Computed values

Crystal	System	Method	Mean Born effective charge of Hf [e]	Mean Born effective charge of O [e]
HfO<sub>2</sub>, polar orthorhombic phase (Pca21)	(011)-oriented film, -3% biaxial strain	r²SCAN+rVV10	5.21	-2.61